First-principles data

Compound  Case  Theory  Remark  Result
bare β-Mo2N(001)  ordered monolayer of the carboxylic acid C13H26O2 (R-COOH → RCOO* + ½ H2, R = dodecyl), 5.54 molecules per nm², 1 per cell  rev-vdW-DF2  r2SCAN+rVV10's magnetism here may be an artefact  number of gauche defects in the tails 0 per cell; average number of bonds between adsorbate and surface, Nb 2 per molecule; average O(molecule)–Mo(surface) bond distance 2.10 angstrom
(0001) face of bare rhenium  ordered monolayer of the amine C18H39N (R-NH2 → RNH2*, R = octadecyl), molecular coverage 5.08 nm⁻², 1 per periodic cell  rev-vdW-DF2  -  number of gauche defects in the tails 0 per cell; average number of bonds between adsorbate and surface, Nb 1 per molecule; bond distance between the adsorbate N and the surface Re 2.32 angstrom
clean TiN(100) surface  ordered monolayer of the alkyne C20H38 (R-C≡CH → RCC* + ½ H2, R = octadecyl), molecular coverage 3.74 nm⁻², 1 per periodic cell  rev-vdW-DF2  -  number of gauche defects in the tails 0 per cell; average number of bonds between adsorbate and surface, Nb 1 per molecule; bond distance between the adsorbate C and the surface Ti 2.08 angstrom
bare wurtzite ZnO(10-10)  ordered monolayer of the alcohol C8H18O (R-OH → RO* + H*, R = octyl, H* on a surface anion), molecular coverage 4.47 nm⁻², 3 per periodic cell  rev-vdW-DF2  protons moved, so the layer isn't quite the equation's product  number of gauche defects in the tails 0 per cell; average number of bonds between adsorbate and surface, Nb 1 per molecule; average O(molecule)–Zn(surface) bond distance 1.97 angstrom